Simulation summary

With rev-vdW-DF2, we obtain for a sheet of Bi₂S₃ (2L, parallel orientation, S eclipsing S) an ionization potential of 6.47 eV.
Calculations on a sheet of PtSSe (bilayer, parallel stacking, S over Se) with r²SCAN (remark: doubtful) yield an ionization potential of 5.22 eV.
Calculations on a sheet of VPO3 with PBE+D3(BJ) (remark: doubtful: a missing or small moment may come from starting with too little spin, or none) yield an ionization potential of 5.05 eV.
Calculations on a sheet of WS₂ (bilayer, 180° twist, S on top of W) with PBEsol0 yield an ionization potential of 6.04 eV.
Calculations on a sheet of ordered In₀.₅Ga₀.₅Te with vdW-DF-cx (remark: doubtful) yield an ionization potential of 5.26 eV.
With BLYP+D3, we obtain for a sheet of ordered AlSe₀.₅S₀.₅ (bilayer, 180° twist, Se on top of S) (remark: doubtful) an ionization potential of 5.48 eV.
With PBE+D3(BJ), we obtain for a sheet of InSe (two layers, parallel, Se over a hollow) an ionization potential of 5.63 eV.
Calculations on a sheet of ZrS2 (two layers, parallel, S over a deeper S) with r²SCAN yield an ionization potential of 6.69 eV.
With optB88-vdW, we obtain for a sheet of CaCl₂ (2L, parallel orientation, Cl eclipsing Cl) an ionization potential of 8.17 eV.
Calculations on a sheet of HfSSe (bilayer, 180° twist, S on top of S) with LDA yield an ionization potential of 5.80 eV.
With HSE06, we obtain for a sheet of BN (two layers, parallel, N over N) (remark: doubtful: the step to a band edge, which was taken from another method's bands, may not hold here) an ionization potential of 6.42 eV.
With PBEsol, we obtain for a sheet of HgGeSe₂ (remark: doubtful) an ionization potential of 5.53 eV.
Calculations on a sheet of InGaS2 with LDA (remark: doubtful) yield an ionization potential of 6.75 eV.
Calculations on a sheet of WTe2 (two layers, parallel, Te over W) with WC (remark: doubtful) yield an ionization potential of 4.76 eV.
With r2SCAN+D3(BJ), we obtain for a sheet of SnS₂ (bilayer, parallel stacking, S over Sn) an ionization potential of 7.07 eV.
Calculations on a sheet of ordered InTe₀.₅Se₀.₅ with HSE06 (remark: doubtful) yield an ionization potential of 5.74 eV.
With PBE+D3(BJ), we obtain for a sheet of ordered InSe₀.₅S₀.₅ (remark: doubtful) an ionization potential of 6.31 eV.
With PBE0@PBE, we obtain for a sheet of SnBiSbS₄ (remark: doubtful) an ionization potential of 6.26 eV.
Calculations on a sheet of Bi₂Se₂Te (bilayer, parallel stacking, Se over Te) with LAK yield an ionization potential of 5.70 eV.
With PBE+rVV10L, we obtain for a sheet of PtSe₂ (bilayer, parallel stacking, Se over Pt) an ionization potential of 5.17 eV.
Calculations on a sheet of BiSbSTe₂ (bilayer, parallel stacking, Te over S) with PBE+D3 (remark: doubtful) yield an ionization potential of 4.93 eV.
With PBE+D3(BJ), we obtain for a sheet of InS (2L, parallel orientation, S eclipsing S) an ionization potential of 6.19 eV.
With PBE+D3(BJ), we obtain for a sheet of Sb2SeTe2 (two layers, turned 180°, Se over Te) (remark: doubtful) an ionization potential of 4.40 eV.
With HSE03, we obtain for a sheet of Sb₂SSeTe (bilayer, 180° twist, Te on top of Sb) (remark: doubtful) an ionization potential of 6.03 eV.